crystal & case & functional & remark & result \\
\hline
an isolated pair of neutral Al and Cd atoms & lowest electronic state found, spin-unrestricted & scalar-relativistic ωB97M-V & unlike r2SCAN's & net number of unpaired spins (1.4 Å apart) 1; net number of unpaired spins (1.5 Å apart) 1 \\
an isolated pair of neutral Zr and Ta atoms & lowest electronic state found, spin-unrestricted & scalar-relativistic r²SCAN & - & net number of unpaired spins (0.8 Å apart) 1; net number of unpaired spins (0.9 Å apart) 1; net number of unpaired spins (1 Å apart) 1; net number of unpaired spins (1.1 Å apart) 1; net number of unpaired spins (1.2 Å apart) 1; net number of unpaired spins (1.3 Å apart) 1 \\
isolated neutral Ca–Sr atom pair & lowest electronic state found, spin-unrestricted & scalar-relativistic Hartree-Fock & unlike r2SCAN's & net number of unpaired spins (0.6 Å apart) 2; net number of unpaired spins (1.1 Å apart) 6; net number of unpaired spins (1.2 Å apart) 2; net number of unpaired spins (2.6 Å apart) 0.00; net number of unpaired spins (2.8 Å apart) 0.00 \\
an isolated pair of neutral Ar and W atoms & lowest electronic state found, spin-unrestricted & scalar-relativistic r²SCAN & - & net number of unpaired spins (0.3 Å apart) 2; net number of unpaired spins (0.35 Å apart) 2; net number of unpaired spins (0.4 Å apart) 2; net number of unpaired spins (0.45 Å apart) 2; net number of unpaired spins (0.5 Å apart) 2; net number of unpaired spins (0.6 Å apart) 2 \\
an isolated pair of neutral Kr and Nb atoms & lowest electronic state found, spin-unrestricted & scalar-relativistic MP2 & unlike r2SCAN's & net number of unpaired spins (0.6 Å apart) 1; net number of unpaired spins (0.7 Å apart) 1; net number of unpaired spins (1 Å apart) 1; net number of unpaired spins (1.6 Å apart) 3 \\
isolated neutral S–W atom pair & lowest electronic state found, spin-unrestricted & scalar-relativistic PBE0 & unlike r2SCAN's & net number of unpaired spins (1.3 Å apart) 2; net number of unpaired spins (1.4 Å apart) 2; net number of unpaired spins (1.5 Å apart) 2; net number of unpaired spins (1.6 Å apart) 2; net number of unpaired spins (1.8 Å apart) 2; net number of unpaired spins (2 Å apart) 2 \\
isolated neutral C–Ar atom pair & lowest electronic state found, spin-unrestricted & scalar-relativistic LDA & unlike r2SCAN's & net number of unpaired spins (0.1 Å apart) 2; net number of unpaired spins (0.15 Å apart) 0.00 \\
isolated neutral Ca–Cs atom pair & lowest electronic state found, spin-unrestricted & scalar-relativistic r²SCAN & - & net number of unpaired spins (2.2 Å apart) 1; net number of unpaired spins (2.4 Å apart) 1; net number of unpaired spins (2.6 Å apart) 1; net number of unpaired spins (2.8 Å apart) 1; net number of unpaired spins (3 Å apart) 1; net number of unpaired spins (3.25 Å apart) 1 \\
isolated neutral Nb–Sn atom pair & lowest electronic state found, spin-unrestricted & scalar-relativistic r²SCAN & - & net number of unpaired spins (1.4 Å apart) 3; net number of unpaired spins (1.5 Å apart) 3; net number of unpaired spins (1.6 Å apart) 3; net number of unpaired spins (1.8 Å apart) 3; net number of unpaired spins (2 Å apart) 3 \\
pair of neutral Ca atoms in vacuum & lowest electronic state found, spin-unrestricted & scalar-relativistic LDA & unlike r2SCAN's & net number of unpaired spins (0.25 Å apart) 0.00; net number of unpaired spins (0.35 Å apart) 0.00; net number of unpaired spins (0.5 Å apart) 2; net number of unpaired spins (2.8 Å apart) 2; net number of unpaired spins (3 Å apart) 2 \\
an isolated pair of neutral B and Bi atoms & lowest electronic state found, spin-unrestricted & scalar-relativistic r²SCAN & - & net number of unpaired spins (0.25 Å apart) 0.00; net number of unpaired spins (0.3 Å apart) 0.00; net number of unpaired spins (0.35 Å apart) 0.00; net number of unpaired spins (0.4 Å apart) 0.00; net number of unpaired spins (0.45 Å apart) 0.00; net number of unpaired spins (0.5 Å apart) 0.00 \\
isolated neutral In–Ba atom pair & lowest electronic state found, spin-unrestricted & scalar-relativistic r²SCAN & - & net number of unpaired spins (1.6 Å apart) 1; net number of unpaired spins (1.8 Å apart) 1; net number of unpaired spins (2 Å apart) 1; net number of unpaired spins (2.2 Å apart) 1; net number of unpaired spins (2.4 Å apart) 3; net number of unpaired spins (2.6 Å apart) 3 \\
isolated neutral Y–Te atom pair & lowest electronic state found, spin-unrestricted & scalar-relativistic CCSD(T) & unlike r2SCAN's & net number of unpaired spins (1.6 Å apart) 1 \\
isolated neutral Ge–Xe atom pair & lowest electronic state found, spin-unrestricted & scalar-relativistic r²SCAN & - & net number of unpaired spins (0.3 Å apart) 2; net number of unpaired spins (0.45 Å apart) 4; net number of unpaired spins (0.5 Å apart) 4; net number of unpaired spins (0.6 Å apart) 4; net number of unpaired spins (0.7 Å apart) 2; net number of unpaired spins (0.8 Å apart) 2 \\
isolated neutral B–Ni atom pair & lowest electronic state found, spin-unrestricted & scalar-relativistic ωB97M-V & unlike r2SCAN's & net number of unpaired spins (0.2 Å apart) 1; net number of unpaired spins (0.25 Å apart) 1; net number of unpaired spins (0.3 Å apart) 1; net number of unpaired spins (0.35 Å apart) 1; net number of unpaired spins (0.4 Å apart) 1 \\
isolated neutral H–Zr atom pair & lowest electronic state found, spin-unrestricted & scalar-relativistic PBE0 & unlike r2SCAN's & net number of unpaired spins (0.4 Å apart) 3; net number of unpaired spins (1.2 Å apart) 1; net number of unpaired spins (1.3 Å apart) 1 \\
isolated neutral V–Y atom pair & lowest electronic state found, spin-unrestricted & scalar-relativistic PBE0 & unlike r2SCAN's & net number of unpaired spins (1.2 Å apart) 2; net number of unpaired spins (1.3 Å apart) 2; net number of unpaired spins (1.4 Å apart) 2; net number of unpaired spins (1.5 Å apart) 2; net number of unpaired spins (1.6 Å apart) 2 \\
isolated neutral Ag–Cs atom pair & lowest electronic state found, spin-unrestricted & scalar-relativistic ωB97M-V & unlike r2SCAN's & net number of unpaired spins (0.6 Å apart) 4 \\
isolated neutral Al–Au atom pair & lowest electronic state found, spin-unrestricted & scalar-relativistic CCSD(T) & unlike r2SCAN's & net number of unpaired spins (0.6 Å apart) 0.00; net number of unpaired spins (0.7 Å apart) 0.00; net number of unpaired spins (1.2 Å apart) 0.00 \\
isolated neutral C–Lu atom pair & lowest electronic state found, spin-unrestricted & scalar-relativistic r²SCAN & - & net number of unpaired spins (0.6 Å apart) 1; net number of unpaired spins (0.7 Å apart) 1; net number of unpaired spins (0.8 Å apart) 1; net number of unpaired spins (0.9 Å apart) 1; net number of unpaired spins (1 Å apart) 1; net number of unpaired spins (1.1 Å apart) 1 \\
an isolated pair of neutral Br and Au atoms & lowest electronic state found, spin-unrestricted & scalar-relativistic r²SCAN & - & net number of unpaired spins (1.8 Å apart) 0.00; net number of unpaired spins (2 Å apart) 0.00; net number of unpaired spins (2.2 Å apart) 0.00 \\
an isolated pair of neutral Na and W atoms & lowest electronic state found, spin-unrestricted & scalar-relativistic PBE0 & unlike r2SCAN's & net number of unpaired spins (0.6 Å apart) 1 \\
pair of neutral Bi atoms in vacuum & lowest electronic state found, spin-unrestricted & scalar-relativistic r²SCAN & - & net number of unpaired spins (0.45 Å apart) 0.00; net number of unpaired spins (0.5 Å apart) 4; net number of unpaired spins (0.6 Å apart) 0.00; net number of unpaired spins (0.8 Å apart) 4; net number of unpaired spins (1 Å apart) 0.00; net number of unpaired spins (1.1 Å apart) 0.00 \\
pair of neutral Hf atoms in vacuum & lowest electronic state found, spin-unrestricted & scalar-relativistic r²SCAN & - & net number of unpaired spins (1.1 Å apart) 2; net number of unpaired spins (1.2 Å apart) 2; net number of unpaired spins (1.3 Å apart) 2; net number of unpaired spins (1.8 Å apart) 2; net number of unpaired spins (2 Å apart) 2; net number of unpaired spins (2.2 Å apart) 2 \\